First-principles data

Q: What does r2SCAN ΔSCF give for an In atom (neighbours O at 2.12, 2.12, 2.14, 2.20, 2.25 and 2.38 Å; nearest metal In at 3.32 Å; 2.42 Å from the defect) at interstitial H (charge +1; as a hydroxyl; nearest metals In at 2.4 Å, In at 2.6 Å, In at 2.7 Å, In at 2.9 Å and In at 3.0 Å) in glassy In2O3 (remark: not checked against measurements; a learned potential made the glass; without the cell's charged background, about 0.2 eV higher per unit of positive charge)?
A: The In 3d core-level shift (CLS) from the mean In binding energy in the pristine film is 0.07 eV.

Task: estimate the r2SCAN+rVV10 result for an O vacancy near the interface of a-Al2O3 on ML MoS2 (a-Al2O3 side, 3.8 Å from interface 2, site with 3 Al nearest neighbors) (remark: one site in one model; shallow levels aren't counted; a nearby site is lower; a lower state of another sort isn't counted; a lower structure may be missing).
Answer: most stable charge state for EF at the valence band maximum of monolayer MoS2 2 e and ground-state defect charge q with εF at the monolayer MoS2 conduction-band minimum 1 e

Task: estimate the ωB97X-D3(BJ) result for the reactant-side complex in the gas-phase protolytic ligand exchange NbI5 + (CH3)2NNH2 → Nb(CH3N(CH3)NH)I4 + HI (multiplicity: singlet).
Answer: H–I distance (bond formed in the reaction) 3.06 Å and H-I MBO (bond formed on reaction) 0.00

Task: estimate the DFT-HSE06 result for an O vacancy plus S close to the interface between orthorhombic-phase Hf0.5Zr0.5O2(100) and amorphous SiO2 (0.7 Å deep in the o-phase Hf0.5Zr0.5O2, relative to interface 1) (remark: one site in one model; a metastable level; the defect moves or rebonds away from this site; includes a wider rearrangement of the stack; this method missed its lab check).
Answer: (+6/+5) charge transition level above the VBM of orthorhombic Hf0.5Zr0.5O2 3.05 eV and (+5/+4) charge transition level above the VBM of orthorhombic Hf0.5Zr0.5O2 1.47 eV

Q: What does DFT-r2SCAN give for N on O's site next to N on O's site in ZrSiO4 (I41/amd) (charge 0) (remark: such values missed their lab check)?
A: The O 1s EB(defective) − EB(pristine) in the initial-state picture for an atom 2.9 Å from the defect centre is -0.08 eV, the O 1s EB(defective) − EB(pristine) in the initial-state picture for an atom 3.2 Å from the defect centre is -0.16 eV, the O 1s EB(defective) − EB(pristine) in the initial-state picture for an atom 3.3 Å from the defect centre is -0.13 eV, the mean initial-state O 1s binding energy shift of 2 atoms at 3.4 Å from the defect centre, relative to the pristine crystal is 0.18 eV, the O 1s EB(defective) − EB(pristine) in the initial-state picture for an atom 3.5 Å from the defect centre is -0.03 eV and the O 1s EB(defective) − EB(pristine) in the initial-state picture for an atom 5.5 Å from the defect centre is 0.24 eV.

Q: What does PBEsol on r2SCAN geometries give for the point defect Ru_Al in RhAl (Pm-3m)?
A: The magnetic moment on the Ru atom is 0.65 Bohr magnetons.

Q: What does r2SCAN+rVV10 on r2SCAN geometries give for an extra Mo atom in borophosphosilicate glass at a 3:2:14 ratio of B to P to Si (Fermi level at the middle of the band gap) (remark: not checked against measurements; the glass is a bond-switching model; no lower charge was tried)?
A: The lowest-energy charge state is 0.00 e.

Q: What does harmonic transition-state theory on optB88-vdW//rev-vdW-DF2 give for the AlI2–I bond-breaking step AlI3* → AlI2* + I* on Al-terminated Al3Ti(110) with 3.6 N(CH3)2 nm⁻² preadsorbed (slab area 1.4 × 10⁻¹⁴ cm² per cell) (remark: the same calculation in rev-vdW-DF2 missed its lab check on clean surfaces' barriers; the layer rearranges into a higher form than its reference, and a lower one may exist; the barrier may be too high, as the path starts above the reactants' lowest state; the saddle has no imaginary mode on a rigid slab; may be too fast, as any rise to the separated fragments isn't counted)?
A: The log10 of the forward rate constant in s⁻¹ at 200 °C is 0.3, the log10 of the forward rate constant in s⁻¹ at 300 °C is 2.3 and the log10 of the forward rate constant in s⁻¹ at 400 °C is 3.7.

Q: What does PBE0-D3(BJ)//ωB97X-D3(BJ) give for dissociative electron attachment to Pt(NH2)(acetylacetonate) in the gas phase, giving Pt(NH2) + the acetylacetonate anion (acac: acetylacetonato) (remark: not checked against measurements)?
A: The thermochemical onset at 0 K is 0.84 eV.

Task: estimate the PBEsol on HSE06 geometries result for the (C_As + v_As) complex in cubic GaAs (charge -1, spin 1/2, about C1 symmetry, nucleus: Ga with 4 As at 2.45 to 2.46 Å, 4.14 Å from the atom with the most spin) (remark: this charge is never the stable one; the isotropic part lacks core polarization).
Answer: Fermi contact term for ⁶⁹Ga 156 MHz and Ga-69 dipolar hyperfine constant A_dip (A∥ = A_iso + 2A_dip) 5.18 MHz

Task: estimate the HSE06 ΔSCF on r2SCAN+rVV10 geometries result for a C atom (bonded to 3 C) of intact adsorbed Ru(EtCp)2 on clean Ge(100)-p(2×2) with buckled dimers (coverage 0.78 × 10¹⁴ cm⁻²) (remark: not checked against measurements; partly dissociated, with a bond stretched by over 18%; less sure, as electrons probably drifted into a level that the hole pulls down).
Answer: core-level C 1s binding-energy shift (relative to C bonded to 3 C and Ru in gaseous Ru(EtCp)2) -0.58 eV

Task: estimate the RPBE//r2SCAN+rVV10 result for the reaction N-Ta(NH2)(NMe2)3* + NH3 → N-Ta(NH2)2(NMe2)2* + HNMe2 (co-reactant's ligand exchange; following N-H* + Ta(NMe2)5 → N-Ta(NMe2)4* + HNMe2 and then N-Ta(NMe2)4* + NH3 → N-Ta(NH2)(NMe2)3* + HNMe2; the grafted Ta is bonded to one NH of the surface) on (0001)-oriented beta-Si3N4 with surface concentrations of 6.0 NH2/nm2 and 6.0 NH/nm2 (simulation box cross-sectional area: 1.50 nm2) (remark: r2SCAN+rVV10 missed its lab check on barriers).
Answer: activation energy from the adsorbed state 1.00 eV, barrier height measured from the separated reactants 1.18 eV, reverse energy barrier from the product state before desorption 0.32 eV and overall activation energy (maximum energy increase from any state to any later state, including desorption) 1.18 eV